| formula | symmetry | system | functional | net spin on all the O atoms [electrons] | net spin on all the Te atoms [electrons] | net spin on all the Zn atoms [electrons] |
|---|---|---|---|---|---|---|
| wurtzite ZnO | P63mc | Te on O's site, charge +1, spin 1/2, about C1 symmetry | r2SCAN on HSE06 geometries | 0.39 | 0.46 | 0.15 |